Computed values

initial intermediate of the aqueous cleavage of the Sn-O bond in Sn(OH)-OSnOH, a cluster model for SnO, by H2O2 with its O-O bond intact, 3 further explicit waters, etchant at 1 mol/L, a path on which the metal first binds the new group; at this point: with the bond whole and a new group other than water on the metal / ωB97M-V/SMD//B3LYP-D4 / Sn-O Wiberg bond order (bond to the leaving group) 0.45 / intrinsic atomic orbital charge on the central Sn 1.08 e / intrinsic atomic orbital charge on the leaving O -0.87 e